Computed values

Crystal  Case  Functional  Remark  Energy of substitutional Be above the most favourable Be configuration there [eV]  Energy of interstitial or interstitialcy Be above the most favourable Be configuration there [eV]
interfacial diffusion of Be along the Ti-terminated Rh(111)–TiN(111) coincidence boundary  16:13 coincidence cell, rotation angle 13.9°, TiN strained by -0.4% and -0.4%  DFT-r2SCAN  this method missed its lab check; an idealized interface  0.00  1.03